{"formula": "BaSr2MgSi2O8", "sg": "P-3m1, trigonal", "case": "Ba vacancy", "xc": "DD-RSH-CAM", "remark": "further charges may be stable", "trap level Et − Ev (-1/-2) [eV]": 2.33, "trap depth Ec − Et (-1/-2) [eV]": 6.22}
{"formula": "MgHg2CdTe4", "sg": "I-42m, tetragonal", "case": "Cd vacancy", "xc": "HSE06", "remark": "further charges may be stable", "trap level Et − Ev (+2/0) [eV]": 0.19, "trap depth Ec − Et (+2/0) [eV]": 0.92, "trap level Et − Ev (0/-2) [eV]": 0.57, "trap depth Ec − Et (0/-2) [eV]": 0.55}
{"formula": "CaIn2O4", "sg": "Fd-3m, cubic", "case": "Li atom occupying a Ca lattice site", "xc": "r2SCAN with HSE06 band edges", "remark": "further charges may be stable", "trap level Et − Ev (0/-1) [eV]": 1.14, "trap depth Ec − Et (0/-1) [eV]": 2.43}
{"formula": "Ga2O3", "sg": "Pbcn", "case": "F on O's site, site 4c at 0 0.95 0.25", "xc": "r2SCAN with HSE06 band edges", "trap level Et − Ev (+1/0) [eV]": 4.28, "trap depth Ec − Et (+1/0) [eV]": 0.01}
{"formula": "TmAgSe2", "sg": "P2_12_12_1, orthorhombic", "case": "Sr atom occupying an Ag lattice site", "xc": "HSE06", "remark": "4f levels left out", "trap level Et − Ev (+1/0) [eV]": 2.01, "trap depth Ec − Et (+1/0) [eV]": 0.04}
{"formula": "Al4CO4", "sg": "Cmc21", "case": "interstitial H", "xc": "r2SCAN with HSE06 band edges", "trap level Et − Ev (+1/-1) [eV]": 3.58, "trap depth Ec − Et (+1/-1) [eV]": 1.60}
{"formula": "Cd4OS3", "sg": "Pmn2_1, orthorhombic", "case": "H interstitial", "xc": "DD-RSH-CAM", "trap level Et − Ev (+1/0) [eV]": 2.31, "trap depth Ec − Et (+1/0) [eV]": 0.02}
{"formula": "BaGa2Ge2O8", "sg": "P2_1/c, monoclinic", "case": "O interstitial", "xc": "r2SCAN with HSE06 band edges", "trap level Et − Ev (+2/+1) [eV]": 0.61, "trap depth Ec − Et (+2/+1) [eV]": 4.71, "trap level Et − Ev (+1/0) [eV]": 1.25, "trap depth Ec − Et (+1/0) [eV]": 4.07, "trap level Et − Ev (0/-1) [eV]": 2.94, "trap depth Ec − Et (0/-1) [eV]": 2.38}
{"formula": "monoclinic Ba2TiO4", "case": "N atom occupying an O lattice site, site 4e at 0.28 0.01 0.57", "xc": "r2SCAN with HSE06 band edges", "remark": "further charges may be stable", "trap level Et − Ev (0/-1) [eV]": 2.54, "trap depth Ec − Et (0/-1) [eV]": 3.20}
{"formula": "MgSiAsP", "sg": "I2_12_12_1, orthorhombic", "case": "Mg vacancy", "xc": "r2SCAN with HSE06 band edges", "remark": "further charges may be stable", "trap level Et − Ev (+2/+1) [eV]": 0.17, "trap depth Ec − Et (+2/+1) [eV]": 1.72, "trap level Et − Ev (+1/0) [eV]": 0.41, "trap depth Ec − Et (+1/0) [eV]": 1.48, "trap level Et − Ev (0/-1) [eV]": 0.63, "trap depth Ec − Et (0/-1) [eV]": 1.26}
{"formula": "BaCu2SnS4", "sg": "P3_121, trigonal", "case": "F atom occupying a S lattice site, site 6c at 0.06 0.56 0.05", "xc": "HSE06", "trap level Et − Ev (+1/-1) [eV]": 0.96, "trap depth Ec − Et (+1/-1) [eV]": 0.64}
{"formula": "InSiP3", "sg": "Pnma, orthorhombic", "case": "Se atom occupying a P lattice site, site 4c at 0.13 0.25 0.1", "xc": "r2SCAN with HSE06 band edges", "trap level Et − Ev (+1/0) [eV]": 0.49, "trap depth Ec − Et (+1/0) [eV]": 0.01}